Calculated properties

6H-FeBaO3, neutral vacant Fe site (Va(Fe)) (site 1 of 2), vs. pure elements, 30 atoms/cell / r2SCAN (remark: doubtful) / ΔEf 4.8 eV
In2TeS (Pmn21), (110)-oriented surface, 15.6 Å thick / r2SCAN / VBM depth below vacuum 5.4 eV
Mn4GaGe3 (R3), neutral Ge-on-Ga antisite, 32-atom cell / PBEsol+DMFT / max. long-lived d moment (PM state) 1.479 μ_B / instantaneous d-shell moment (maximum over sites) 2.389 μ_B
WPd2 (Immm) / PET-OMat-S (machine-learned potential) (remark: without LO-TO splitting) / ω_max(Γ) 217 cm^-1
Ru2TiHf3 (Amm2) / MS0 (remark: doubtful: it includes the strain energy of another functional's geometry) / formation energy from the elements -0.5 eV per atom
rhombohedral As2Te3, isolated sheet, 3-layer stack / MVS / electron affinity χ 4.1 eV
Si2GeSn (I212121) / r2SCAN / calculated width of the largest electronic gap close to EF 0.482 eV / calculated energy of the lowest unoccupied state relative to the highest occupied state 0.482 eV
MoWTa3 (C2/m), (001)-oriented surface, 11.1 Å thick / r²SCAN+SOC / electronic density of states near the Fermi level (within about 0.2 eV) 0.855 states/eV per atom
Al2Ga2BAs5 (R3m), Si replacing Al (Si(Al)) (site 2 of 2), site fraction 1/8 / PBEsol (remark: doubtful) / substitutional energy 1.4 eV
Ni4Ta3 (I4/mmm) / PBEsol / cell volume per atom 14 Å³/atom
Al2AuZr2 (C2/m) / OFR2 / electronic density of states near the Fermi level (within about 0.4 eV) 0.623 states/eV per atom
Ir12SnGe3 (P-42m) / PBEsol / calculated band gap 0.0 eV
Ni2HfSi2 (I4/mmm), Cu replacing Si (Cu(Si)), site fraction 1/10 / r²SCAN-L / electronic density of states near the Fermi level (within about 0.4 eV) 0.604 states/eV per atom
Ag3AuMg (Cmcm), (010)-oriented surface, 10.4 Å thick / r2SCAN / electronic density of states near the Fermi level (within about 0.2 eV) 0.271 states/eV per atom
ZnTa3C2 (P63/mmc), B replacing C (B(C)), site fraction 1/16 / TM (remark: doubtful: it includes the strain energy of another functional's geometry) / substitutional energy 0.2 eV
SnAs (R3m), isolated sheet, 1 layer thick / rMS-RPBEl / VBM depth below vacuum 5.3 eV
Ba2ZnSn (Fm-3m), (110) surface, 11.6 Å film / r2SCAN (remark: doubtful) / E_vac − EF 2.4 eV
Cr2WTa (P4/mmm) / MS-PBEl / formation energy from the elements 0.0 eV per atom
In5AsSb4 (R-3m), (11-20)-oriented surface, 8.4 Å thick / r2SCAN / electronic density of states near the Fermi level (within about 0.2 eV) 0.531 states/eV per atom
BaSrZn2Sn2 (P-3m1), (11-20) surface, 9.2 Å film / optPBE-vdW (remark: doubtful: it includes the strain energy of another functional's geometry) / γ_surf 0.8 J/m^2
AlCaAsO (P63mc), (11-20)-oriented surface, 7.8 Å thick / HSE06 / calculated band gap 3.0 eV
CoFe2 (P-3m1), (11-20)-oriented surface, 7.9 Å thick / r2SCAN / average nearest-neighbor distance ⟨dNN⟩ 2.412 Å / slab thickness d between the centres of the outermost atoms 6.199 Å / minimum distance between any two atoms 2.379 Å
In2PtCa8 (C2/m) / r2SCAN / minimum distance between any two atoms 2.929 Å
MgSc4ZnO8 (R3m), Li substituting for Zn, 1 in 4 / PBEsol / substitutional energy 1.2 eV